Calculations on a neutral N interstitial in AgAl2Te4 (P-42m) (28-atom cell) with DFT (r2SCAN) yield a max. displacement of host atoms of 1.037 Å.
Calculations on the (11-20) surface of CoNiCu6 (R3m) (3.7 Å film) with DFT (r2SCAN) yield a surface energy σ of 2.0 J/m^2.
Calculations on an Au dopant on a Zn site in tetragonal Ba3Pd4Zn4 (No. 121) (1 of 12 replaced) with DFT-PBEsol yield a DOS near E_F (about ±0.4 eV) of 0.548 states/eV per atom.
Calculations on Sn substituting for Al (5-fold site) in Ba2In5Al3 (C222) (1 in 9) with optB88-vdW (remark: doubtful: it includes the strain energy of another functional's geometry) yield a substitutional energy of 0.2 eV.
With DFT-PBEsol, we obtain for the tetragonal VIr2 (101) surface (No. 141) (film thickness 3.7 Å) a workfunction of 4.8 eV.
With DFT (LDA), we obtain for the monoclinic Mg5Ga2 (001) surface (No. 15) (film thickness 11.3 Å) (remark: doubtful: it includes the strain energy of another functional's geometry) a surface energy σ of 0.9 J/m^2.
With MACE-MPA-0 (machine-learned potential), we obtain for a Si dopant on a Ge site (4-fold site) in orthorhombic La2Au4GaGe3 (No. 21) (1 of 9 replaced) a substitutional energy of -0.1 eV.
Calculations on a neutral Ir-on-Sc antisite in Sc2IrInO8 (Cmmm) (24-atom cell) with DFT (r2SCAN) yield a mean radial displacement of the defect's first coordination shell (positive outward) of -0.127 Å and a max. displacement of host atoms of 0.185 Å.
With hybrid DFT (HSE06), we obtain for neutral As on the P site (site 3 of 5) in monoclinic In6P5As (No. 6) (24 atoms per supercell, pure elements as reference) (remark: doubtful: it includes the strain energy of another functional's geometry) a ΔE_f of -0.1 eV.
Calculations on the tetragonal V3Mo2Rh (101) surface (No. 123) (film thickness 11.5 Å) with hybrid DFT (HSE06) yield a calculated bandgap energy of 0.0 eV.
Calculations on the (010) surface of MgIrP (P21/c) (10.3 Å film) with DFT (LDA) yield a DOS near E_F (about ±0.2 eV) of 0.376 states/eV per atom.
With r2SCANh, we obtain for a neutral Si vacancy in monoclinic MgZn3Si2O8 (No. 5) (supercell of 28 atoms) (remark: doubtful) a calculated largest spacing between adjacent energy levels near the Fermi level of 2.268 eV.
With DFT (r2SCAN), we obtain for the monoclinic CoTiRhSe4 (010) surface (No. 8) (film thickness 3.5 Å) a maximum atom-resolved spin moment of 2.161 μB.
Calculations on an Ag dopant on a Mg site in wurtzite-derived Mg2PN3 (1 of 16 replaced) with DFT (LDA) yield a net spin magnetisation per cell of 0.998 μB and a maximum atom-resolved spin moment of 0.241 μB.
Calculations on the tetragonal CaC4O4 (110) surface (No. 141) (film thickness 4.9 Å) with HISS yield an IP of 8.5 eV.
With r2SCAN+D3(BJ)-ATM, we obtain for the tetragonal Pd7AlGe2 (100) surface (No. 139) (film thickness 8.0 Å) a workfunction of 4.7 eV.
With hybrid DFT (HSE06), we obtain for an Ir dopant on a Co site in monoclinic CoSi (No. 14) (1 of 16 replaced) a DOS near E_F (about ±0.4 eV) of 0.104 states/eV per atom.
Calculations on a neutral Ge vacancy (site 1 of 9) in Ge9Si7 (R3m) (48-atom cell, Ge-rich) with DFT-PBEsol (remark: doubtful) yield a ΔE_f of 2.1 eV.
With M06-SX, we obtain for BiSbV2O8 (Pnc2) a calculated bandgap energy of 3.7 eV.
Calculations on the tetragonal Au3Cu (100) surface (No. 139) (film thickness 9.9 Å) with hybrid DFT (HSE06) yield a DOS near E_F (about ±0.2 eV) of 0.210 states/eV per atom.
With DFT (r2SCAN), we obtain for Sr2AgPdAu8 (P-6m2) a mean atomic volume of 21 Å³ per atom.
Calculations on the rhombohedral CdZn2S2Se (11-20) surface (No. 160) (film thickness 5.9 Å) with GW (G₀W₀@PBEsol) yield a calculated bandgap energy of 3.9 eV.
With DFT (r2SCAN), we obtain for the (111) surface of CrCo3 (Pm-3m) (4.0 Å film) (remark: doubtful: the cells may be in different spin or electronic states, so their differences needn't come from the stated change) a DOS near E_F (about ±0.2 eV) of 0.988 states/eV per atom, a spin polarisation in the vicinity of the Fermi level of -66.25 % and a maximum atom-resolved spin moment of 3.031 μB.
Calculations on monoclinic MnTi2S4 (No. 12) with DFT-PBEsol yield a bulk modulus of 54 GPa.